DFT results

* SiTi<sub>5</sub> in R32: r²SCAN (remark: without LO-TO splitting) highest zone-center phonon frequency 392 cm⁻¹